- Pb7HgTe8 in Pmmm, Sb-for-Te substitution (Sb(Te)) (site 1 of 5), sublattice concentration 1/16: optB86b-vdW (remark: doubtful: it includes the strain energy of another functional's geometry) substitutional energy 1.26 eV
- Fe2Al3Si in Fd-3m, Ge-for-Si substitution (Ge(Si)), sublattice concentration 1/4: r²SCAN-L substitutional energy 1.00 eV